Simulation summary

HISS predicts that Pt on Si's site with added H near the interface of SiO2 on Si0.75Ge0.25(001) strained to Si (3.4 Å into the Si0.75Ge0.25 from interface 1) (remark: one site in one model; one charge is only metastable; not checked against measurements) has an ε(-1/-2) − E_VBM, Si0.75Ge0.25 of 1.30 eV.